First-principles data

a-In–Ga–Zn–O with cation ratio In:Ga:Zn = 3:1:2, O atom (bonded to 2 In and 1 Ga; 2.58 Å from the defect) at an O vacancy with one H 4.4 Å away (charge -1; as H on metal; the missing O was bonded to 3 In; the metals nearest to the vacant site are In at 1.5 Å, In at 2.2 Å, Ga at 2.5 Å, In at 2.7 Å and In at 3.5 Å) | r²SCAN (remark: not checked against measurements; a learned potential made the glass; it may ionize in a larger cell; metals trap two of the electrons, and in HSE06 such forms are almost never as stable as charge +1; includes a lasting rearrangement of the glass; without the cell's charged background, about 0.2 eV higher per unit of positive charge; with the core hole its sign may differ) | ΔEB(O 1s, initial state) with respect to the pristine-film O average -0.10 eV | initial-state contribution to the O 1s binding energy shift, referenced to the same atom with no defect present 0.20 eV